Computed values

With binary-encounter-Bethe (BEB) theory on Hartree-Fock orbitals with an ωB97M-V threshold, we obtain for gaseous Co(CO)2(NO)(NH3) (name: amminedicarbonyl(nitrosyl)cobalt) (remark: not checked against measurements; its ionization threshold is unsure; Hartree-Fock's electronic state differs from DFT's, so it's rougher; spin-contaminated) a Maxwell-averaged electron ionisation rate coefficient ⟨σv⟩ at T$_{e}$ = 2 eV of 7.2e-16 m³/s, a Maxwell-averaged electron ionisation rate coefficient ⟨σv⟩ at T$_{e}$ = 3 eV of 3.5e-15 m³/s, a Maxwell-averaged electron ionisation rate coefficient ⟨σv⟩ at T$_{e}$ = 5 eV of 1.7e-14 m³/s and a Maxwell-averaged electron ionisation rate coefficient ⟨σv⟩ at T$_{e}$ = 10 eV of 8e-14 m³/s. Calculations on gaseous Co(CO)2(NO)(SMe2) (name: dicarbonyl(dimethyl sulfide)(nitrosyl)cobalt) with binary-encounter-Bethe (BEB) theory on Hartree-Fock orbitals with an ωB97M-V threshold (remark: not checked against measurements; its ionization threshold is unsure; Hartree-Fock's electronic state differs from DFT's, so it's rougher; spin-contaminated) yield a Maxwell-averaged electron ionisation rate coefficient ⟨σv⟩ at T$_{e}$ = 2 eV of 5.5e-16 m³/s, a Maxwell-averaged electron ionisation rate coefficient ⟨σv⟩ at T$_{e}$ = 3 eV of 3.4e-15 m³/s, a Maxwell-averaged electron ionisation rate coefficient ⟨σv⟩ at T$_{e}$ = 5 eV of 2e-14 m³/s and a Maxwell-averaged electron ionisation rate coefficient ⟨σv⟩ at T$_{e}$ = 10 eV of 1.1e-13 m³/s. With binary-encounter-Bethe (BEB) theory on G0W0 levels//ωB97X-D3(BJ), we obtain for gaseous AlCl2(NCO) (name: dichloro(isocyanato)aluminium) (remark: not checked against measurements) a Maxwell-averaged electron ionisation rate coefficient ⟨σv⟩ at T$_{e}$ = 2 eV of 1.6e-16 m³/s, a Maxwell-averaged electron ionisation rate coefficient ⟨σv⟩ at T$_{e}$ = 3 eV of 1.8e-15 m³/s, a Maxwell-averaged electron ionisation rate coefficient ⟨σv⟩ at T$_{e}$ = 5 eV of 1.4e-14 m³/s and a Maxwell-averaged electron ionisation rate coefficient ⟨σv⟩ at T$_{e}$ = 10 eV of 8.5e-14 m³/s. With binary-encounter-Bethe (BEB) theory on G0W0 levels//ωB97X-D3(BJ), we obtain for gaseous InCl2(NMe2) (name: dichloro(dimethylamido)indium) (remark: not checked against measurements) a Maxwell-averaged electron ionisation rate coefficient ⟨σv⟩ at T$_{e}$ = 2 eV of 4.7e-16 m³/s, a Maxwell-averaged electron ionisation rate coefficient ⟨σv⟩ at T$_{e}$ = 3 eV of 3.8e-15 m³/s, a Maxwell-averaged electron ionisation rate coefficient ⟨σv⟩ at T$_{e}$ = 5 eV of 2.5e-14 m³/s and a Maxwell-averaged electron ionisation rate coefficient ⟨σv⟩ at T$_{e}$ = 10 eV of 1.3e-13 m³/s. With binary-encounter-Bethe (BEB) theory on G0W0 levels//ωB97X-D3(BJ), we obtain for gaseous GeCl2(NMe2) (name: dichloro(dimethylamido)germanium) (remark: not checked against measurements) a Maxwell-averaged electron ionisation rate coefficient ⟨σv⟩ at T$_{e}$ = 2 eV of 5.2e-16 m³/s, a Maxwell-averaged electron ionisation rate coefficient ⟨σv⟩ at T$_{e}$ = 3 eV of 4.1e-15 m³/s, a Maxwell-averaged electron ionisation rate coefficient ⟨σv⟩ at T$_{e}$ = 5 eV of 2.6e-14 m³/s and a Maxwell-averaged electron ionisation rate coefficient ⟨σv⟩ at T$_{e}$ = 10 eV of 1.3e-13 m³/s. Calculations on gaseous GeH2FCl (name: chlorofluorogermane) with binary-encounter-Bethe (BEB) theory on G0W0 levels//ωB97X-D3(BJ) (remark: not checked against measurements) yield a Maxwell-averaged electron ionisation rate coefficient ⟨σv⟩ at T$_{e}$ = 2 eV of 9e-17 m³/s, a Maxwell-averaged electron ionisation rate coefficient ⟨σv⟩ at T$_{e}$ = 3 eV of 1e-15 m³/s, a Maxwell-averaged electron ionisation rate coefficient ⟨σv⟩ at T$_{e}$ = 5 eV of 8.3e-15 m³/s and a Maxwell-averaged electron ionisation rate coefficient ⟨σv⟩ at T$_{e}$ = 10 eV of 5e-14 m³/s.